Calculations on W5Mo (space group Cmmm) with r²SCAN yield a lowest principal unscreened plasma frequency of 7.17 eV and a lowest-energy plasmon of 10.39 eV. With r²SCAN, we obtain for Mg2Ir5B2As (space group P4/mbm) a lowest principal unscreened plasma frequency of 3.06 eV. Calculations on Cu2Si (space group P-62m) with r²SCAN yield a lowest principal unscreened plasma frequency of 4.90 eV and a lowest-energy plasmon of 17.81 eV. Calculations on Fe2NiPt3 (space group Cmmm) with r²SCAN yield a lowest principal unscreened plasma frequency of 5.79 eV and a lowest-energy plasmon of 23.29 eV. With r²SCAN, we obtain for Ru3Al2Ge (space group Cmmm) a lowest principal unscreened plasma frequency of 5.59 eV, a lowest-energy plasmon of 23.23 eV and an energy width ΔE of the hyperbolic window of 0.00 eV.